Computed values

Compound; Symmetry; System; Theory; Remark; Result
triclinic ordered NaInAs0.25P0.75; P1, no. 1; -; DFT-HSE06; -; cell volume per atom 25.7 Å³/atom
tetragonal Sc3Pt2Au; P4/mmm, no. 123; -; DFT-r2SCAN; doubtful: the average over energy may be far from the value at the Fermi level itself, and can even change the other way; N(E) within ~0.4 eV of EF 0.588 states/eV per atom
LaPdAuIn; R3m; Cd substituting for Au, 1 in 8; MACE-MPA-0 (machine-learned potential); -; energy of substitution 0.63 eV
tetragonal RuPt2CuAl8; P422, no. 89; -; DFT-r2SCAN; doubtful: the cells may differ in a second way, such as a distortion that only some of them made, so their differences needn't come from the stated change; N(E) within ~0.4 eV of EF 0.415 states/eV per atom